DFT results

Crystal & System & Theory & Result \\
\hline
Al/Nb-codoped HfO$_{2}$ in the antipolar Pbca phase, 6.25 cation% Al and 6.25 cation% Nb & clamped to the polar phase's (001) plane at +2% biaxial strain, in its own lowest orientation, one quasi-random Hf28Al2Nb2O64 cell & r2SCAN+rVV10 & effective coordination of Al atoms 4.8; average bond distance of Al to its bonded neighbors 1.940 Å; effective coordination of Hf atoms 6.8; average bond distance of Hf to its bonded neighbors 2.144 Å; effective coordination of Nb atoms 6.6; average bond distance of Nb to its bonded neighbors 2.056 Å \\
Zn/O co-substituted zinc-blende AlN with cation-site Zn and anion-site O fractions of 4.17% and 4.17% respectively & stress-free, one quasi-random Al46Zn2N46O2 cell & r2SCAN+rVV10 & effective coordination of Al atoms 4.0; average bond distance of Al to its bonded neighbors 1.887 Å; effective coordination of Zn atoms 3.7; average bond distance of Zn to its bonded neighbors 1.996 Å; effective coordination of N atoms 4.0; average bond distance of N to its bonded neighbors 1.889 Å \\